We ran r2SCAN on Ba₃AgSi₅ (space group P6̄2m, No. 189) and found that its formation energy from the elements is -0.48 eV per atom.

We ran r2SCAN on YAu2Ge2 (space group I4/mmm) and found that its formation energy from the elements is -0.49 eV per atom.

In the lab, Rb2SiF6 (Fm-3m) shows a formation enthalpy of -2838 kJ/mol (single crystal, 298 K). When cubic Rb₂SiF₆ is calculated with PBE, the formation energy from the elements is -3.14 eV per atom.

When IrB (space group Cmcm, No. 63) (no spin) is calculated with r2SCAN, the formation energy from the elements is -0.26 eV per atom.

We ran r2SCANh on KLi2NbO4 (space group P63cm) and found that its formation energy from the elements is -2.50 eV per atom.

When Cs₂LiVF₆ (space group I4/mmm, No. 139) is calculated with r2SCAN+rVV10, the formation energy from the elements is -3.23 eV per atom.

We ran r2SCAN on CaSn₂Cl₆ (space group Amm2, No. 38) and found that its formation energy from the elements is -1.66 eV per atom.

When MgSn₂(BO₃)₂ (space group R3̄, No. 148) is calculated with r2SCAN+rVV10, the formation energy from the elements is -2.31 eV per atom.